First-principles data

Au$_{3}$Cu$_{3}$Pt$_{2}$ (P2/m, #10)
functional: MACE-MPA-0 (machine-learned potential)
mean atomic volume: 15.4 A^3/atom